Calculated properties

CsRb2KI4 in P2/m was studied in HSE06, where its calculated E_g^dir equals 4.89 eV, its calculated band-gap energy (incl. SOC) equals 4.55 eV and its calculated spin-orbit-corrected direct band-gap energy equals 4.55 eV.